Cu substituting for Co at the Σ5 (310)[001] symmetric tilt grain boundary in fluorite CoSi2, 1.12 solute atoms per nm²; GGA-PBEsol (remark: not checked against measurements; a lower structure may exist); segregation energy at the most favorable site relative to the corresponding bulk CoSi2 site, negative if segregating -0.73 eV